Formula & Space group & System & Method & Remark & Result \\
\hline
orthorhombic MnFeZn₄ intermetallic & Immm, #71 & shear strain of +3.38% between the [100] and [001] directions & r2SCAN & - & D(E) averaged from about 0.2 eV below to about 0.2 eV above EF 0.350 states/eV per atom; spin polarization ratio near the Fermi energy -38.90 %; largest local magnetic moment (spin contribution) 3.816 Bohr magnetons; strain energy 2.751 meV atom⁻¹; σ_shear 1.889 GPa \\
L12 TiPd3 & Pm-3m & -2% biaxial strain in the (111) plane & r2SCAN & - & D(E) averaged from about 0.2 eV below to about 0.2 eV above EF 0.472 states/eV per atom; mean Fermi speed 2.363 10⁵ m/s; strain energy 16.16 meV atom⁻¹; half-trace of the in-plane stress tensor (compression negative) -9.012 GPa \\
Sr2Pt3AuSn4 & P-4m2 & - & LDA & doubtful & D(E) averaged from about 0.2 eV below to about 0.2 eV above EF 0.424 states/eV per atom \\
tetragonal Cu₂NiCoLa₂Si₄ & P4mm, #99 & - & rMS-RPBEl & doubtful & D(E) averaged from about 0.2 eV below to about 0.2 eV above EF 0.517 states/eV per atom \\
tetragonal Hf₂Ag₅ intermetallic & I4/mmm, #139 & - & r2SCAN & - & D(E) averaged from about 0.2 eV below to about 0.2 eV above EF 0.327 states/eV per atom \\
orthorhombic MgPd₃ intermetallic & Pmmn, #59 & - & PBEsol & - & D(E) averaged from about 0.2 eV below to about 0.2 eV above EF 0.775 states/eV per atom \\
monoclinic Ti₃ZrSi₃Ge & Pm, #6 & shear strain of +1.8% between the [100] and [010] directions & PBEsol & - & D(E) averaged from about 0.2 eV below to about 0.2 eV above EF 0.373 states/eV per atom; strain energy 1.306 meV atom⁻¹; σ_shear 1.492 GPa \\
body-centered tetragonal indium metal & - & uniaxial strain ε = +2% along [001] & TM & - & D(E) averaged from about 0.2 eV below to about 0.2 eV above EF 0.409 states/eV per atom; mean Fermi speed 16.23 10⁵ m/s \\